| Formula | Space group | Functional | Shortest distance from In to its first shell of neighbours [Å] | Longest distance from In to its first shell of neighbours [Å] |
|---|---|---|---|---|
| monoclinic In2S2ScSi | C2/c | r2SCAN | 2.718 | 3.202 |
| monoclinic FeInY | C2/m | PBEsol | 2.674 | 2.707 |